Simulation summary

Crystal; Space group; Case; Method; Remark; Result
thermal ALD of Ni2Al3 on Al-terminated Ni2Al3(10-11) from Ni(dmap)2, then AlI3, then H2; -; doses: 10 Pa for 2 s then 100 Pa for 10 s then 100 Pa for 10 s, with 5 s purges, dmap: 1-dimethylamino-2-propoxide; a mean-field microkinetic model on rev-vdW-DF2 (worse than guessing on published processes); "this model missed its lab check; growth from the precursor alone may be false; the precursor already loosens a ligand as it lands; the model has no sink for the precursor's carbon, so any that stays limits growth; saturation is unsure, as dense layers rebuild the surface; self-limited growth, off the film's composition; not yet steady; growth that counts as self-limited may still rise with the dose"; "net areal density of Al atoms added per cycle at 300 °C 0.00 atoms/nm²; net areal density of Ni atoms added per cycle at 300 °C 16 atoms/nm²"
hydroxylated β-Ga2O3(010), with 5.8 terminal OH and 5.8 bridging OH per nm²; -; "Ga atom (in C2H6GaO; bonded to O and C, and to 2 O of the surface) of the adsorbed product of the step O-GaMe2* + N2O → O-GaMe(OMe)* + N2 (earlier: GaMe3 binds at O-H and loses Me as CH4), coverage 0.73 per nm²"; HSE06 ΔSCF on r²SCAN+rVV10 geometries; "its lab check passed, but had no case like this; its calibration, in a metal, may not carry over; the product may have lower forms"; Ga 2p3/2 binding energy (referenced to the vacuum level of the adsorbate-free surface, calibrated to one measured line) 1123.16 eV
O3(ad) → O2(ad) + O(ad) on Cp/Rh(211) (Cp precoverage 1.7 × 10¹⁴ cm⁻²); -; lateral cell area: 1.78 nm²; optB88-vdW//rev-vdW-DF2; "the same calculation in rev-vdW-DF2 missed its lab check on clean surfaces' barriers; an adsorbed state may be short-lived; it may split as it lands; the search may have missed a lower arrangement of the layer; no saddle was found on the path"; proposed-path barrier height above the adsorbed initial state 0.00 eV
a single Ag adatom on bare ZrN(100); -; -; r²SCAN+rVV10; the program warned about an electronic state; "shortest adatom–Zr bond length at the global-minimum site 3.01 angstrom; Δz from the clean surface's topmost atom, at the most stable binding site 2.51 angstrom; net atomic charge from Bader analysis at the most stable site -0.58 e; unsigned Hirshfeld spin moment of the adatom in its ground-state adsorption site 0.00 μ_B"
V-substituted TiO2 (rutile phase, 4 V replacing Ti, 1 Ti vacancy, 16 f.u. cell); -; most stable of the configurations tested, unstressed C2 structure, axes as in ideal rutile with a ≤ b; DFT-PBEsol; "not checked against measurements; functionals disagree on how polar it is; the cell is polar, so this may be a frozen ferroelectric's response; undoped rutile TiO2 comes out much too soft; includes local shifts around the defects"; polarization estimated from nominal ionic charges 6.4 μC cm⁻²
Ca-substituted ZnS in the zinc blende structure, with a Ca cation site fraction of 8.33%; -; zero pressure, one Zn44Ca4S48 SQS; r²SCAN+rVV10; -; "mean Zn charge state from Bader partitioning, positive for electron loss 0.96 e; mean Ca charge state from Bader partitioning, positive for electron loss 1.50 e; mean S charge state from Bader partitioning, positive for electron loss -1.01 e"
reaction Sc(N(CH3)2)3* → Sc(N(CH3)2)2* + N(CH3)2* on Al/Sc-terminated Al3Sc(111) precovered with 6.9 CH3 per nm²; -; lateral cell area: 2.03 nm²; harmonic transition-state theory on r²SCAN+rVV10//rev-vdW-DF2; "the same calculation in rev-vdW-DF2 missed its lab check on clean surfaces' barriers; getting through the layer probably has a higher barrier; may be too fast, as any rise to the separated fragments isn't counted"; "log10 of the forward rate constant in s⁻¹ at 200 °C 2.8; log10 of the forward rate constant in s⁻¹ at 300 °C 4.1; log10 of the forward rate constant in s⁻¹ at 400 °C 5.0; common logarithm of the reaction probability per surface collision from the gas phase at 300 °C, layer blocking not included -2.7"
Si–Ge bond cleavage in Si(OH)3-Ge(GeH3)3 (a cluster model of SiGe) by F⁻ in aqueous solution; -; extra explicit waters: 3, etchant: 1 M, mechanism: associative; ωB97M-V/SMD//B3LYP-D4; "this method missed its lab check; the change with temperature is unreliable; ωB97M-V's barriers for Ge and SiGe are far above those from measured etch rates"; "activation free energy at 80 °C (largest rise from the reactants or any earlier minimum) 50.4 kJ mol⁻¹; common logarithm of the transition-state theory (TST) rate per bond per second in 1 molar etchant at 80 °C 5.4"
Nb3Al; Pm-3n; randomly placed Nb atoms on Al sites, 6.2 per 100 lattice sites, or 25% of the Al sites; DFT-PBEsol; -; "typical nearest-neighbor distance d(Al–Al) 4.45 angstrom; typical nearest-neighbor distance from Al to Nb 2.87 angstrom; typical nearest-neighbor distance d(Nb–Nb) 2.59 angstrom"
amorphous In-Zn oxide (In:Zn = 1:3); -; "In atom (with a share of the trapped electrons; neighbours O at 2.13, 2.20, 2.22 and 2.29 Å; nearest metal In at 2.85 Å; 2.49 Å from the defect) at interstitial H (charge -1; as a hydroxyl; nearest metals Zn at 2.5 Å, In at 2.5 Å, Zn at 2.6 Å, In at 2.7 Å and Zn at 2.7 Å)"; DFT-r2SCAN; "such values missed their lab check, which had only other elements; a learned potential made the glass; it may ionize in a larger cell; metals trap two of the electrons, and in HSE06 such forms are almost never as stable as charge +1; the sign means little, as η is near 1"; "¹¹⁵In NQCC (C_Q) -203 MHz; quadrupole asymmetry parameter η 0.94"
TaI adsorbed on Si-terminated TaSi2(10-12) precovered with 15.7 Si per nm²; -; 1.53 nm² cell; rev-vdW-DF2; "the surface itself rearranges; the layer rearranges into a lower form than its reference; the layer is metastable"; "net Bader charge of the adsorbate 0.53 e; ΔWF on adsorption 0.13 eV; maximum harmonic vibrational wavenumber of the adsorbate 186 cm^-1"
monoclinic HfO2; P21/c; W on Hf's site next to a vacancy of Hf, net spin 0 μB at charge 0 and 1 μB at charge -1; DD-r²SCAN; "one charge is never the lowest (negative U); from an extrapolated curve; such values missed their lab check"; E_rel (q = 0, from the q = -1 geometry) 3.04 eV
reaction Hf(N(CH3)2)4(NH2)* + H* → Hf(N(CH3)2)3(NH2)* + HN(CH3)2* on Hf/N-terminated HfN(100); -; -; RPBE//rev-vdW-DF2; a much lower path may exist; Ea relative to separately adsorbed reactants 1.99 eV
unfunctionalized (0001) face of hexagonal La2O3; -; reacted SiHMe3 (split into C3H9Si (on O) and H (on La)), coverage 0.83 × 10¹⁴ cm⁻²; r²SCAN on r²SCAN+rVV10 geometries; other products may be lower; adsorbate-induced vacuum level shift relative to the adsorbate-free surface -0.24 eV
monoclinic ZrO2; -; Sc incorporated on the Zr sublattice, charge +1, spin 1, about C1 symmetry, nucleus: O with 1 Sc at 2.16 Å and 2 Zr at 2.19 to 2.26 Å, with the most spin; DFT-HSE06; a lower, rearranged state exists; "isotropic ¹⁷O HFCC -22.1 MHz; ¹⁷O anisotropic hfi parameter (A∥ − a)/2 -61.8 MHz; ¹⁷O quadrupole coupling constant -14.8 MHz; η 0.10; spin-up minus spin-down electron count in the atom's Voronoi cell 0.840 electrons; Ns↑ − Ns↓ in the atom's PAW sphere 0.012 electrons"
α-cristobalite SiO2(101) slab bearing 4.9 single silanols (≡Si-OH) per square nanometer of surface; -; "loss peak (mostly the O-H stretch of OH bonded to Hf; the lower in wavenumber of 2 such) in the infrared difference spectrum (after less before, reacting groups only, field normal to the surface, 20 cm-1 line width) of the step Hf-O-H* + SiMe3(NMe2) → Hf-O-SiMe3* + HNMe2 (earlier: HfCl4 binds at O-H and loses Cl as HCl, then H2O replaces the grafted group's Cl with OH, releasing HCl (three times)), A_cell = 1.6 nm²"; r²SCAN+rVV10; "not checked against measurements; the product may have lower forms"; per-cell reduction in infrared intensity IIR, from peak height as a single-line equivalent 7.9 km/mol